Calculated properties

Formula	Space group	System	Theory	Remark	E_f [eV]
B1 Ca1 Ge2 Ru2	P4/mmm, #123	point defect Ca_Ru×, 24-atom simulation cell, with respect to the elemental phases	BEEF-vdW	doubtful: it includes the strain energy of another functional's geometry	2.92